First-principles data

Compound & Symmetry & Functional & Electrical resistivity at 300 K [uOhm cm] \\
\hline
tetragonal MgRh$_{4}$Al$_{3}$ & P4/mmm & DFT-PBEsol & 4 \\
tetragonal CaNiCuP$_{2}$ & I$\bar{4}$m2 & DFT-PBEsol & 12 \\
tetragonal LaAu$_{2}$Si$_{2}$ & I4/mmm & DFT-PBEsol & 16 \\
tetragonal LaRuSi & P4/nmm & DFT-r2SCAN & 54 \\
rhombohedral PtTe & R$\bar{3}$m & DFT-PBEsol & 12 \\
PdH & Fm-3m & DFT-PBEsol & 46 \\
tetragonal SrPd$_{2}$Ge$_{2}$ & I4/mmm & DFT-r2SCAN & 31 \\
trigonal CaZr$_{2}$N$_{3}$ & P$\bar{3}$m1 & DFT-PBEsol & 38 \\
cubic YRhH$_{3}$ & Pm$\bar{3}$m & DFT-PBEsol & 16 \\
OsIr3Al4 & Im-3m & DFT-r2SCAN & 2 \\
tetragonal MgPt & P4/mmm & DFT-r2SCAN & 3 \\
trigonal CaTi$_{2}$N$_{3}$ & P$\bar{3}$m1 & DFT-r2SCAN & 70 \\